Simulation summary

With LDA, we obtain for RbKPb2S3 (space group Cm) (remark: doubtful: the cell and its end members may not have kept one structure) a mixing enthalpy with respect to C2/m K2Pb2S3 and C2/m Rb2Pb2S3 of -0.540 meV per atom.